{"compound": "single copper adatom on copper (111) with titanium on a quarter of the top-layer lattice sites", "method": "RPBE", "remark": "not checked against measurements; the added element's arrangement is assumed", "surface migration energy by the hopping mechanism, easiest direction [eV]": 0.309, "energy barrier for the exchange mechanism with a surface atom [eV]": 0.575}